Calculated properties

ordered Hf0.125Ti0.875Si (Pm), -4.5% biaxial strain parallel to (001), zero out-of-plane strain by PET-OMat-S (machine-learned potential) -> elastic strain energy 76.09 meV atom⁻¹, half-trace of the in-plane stress tensor (compression negative) -19.68 GPa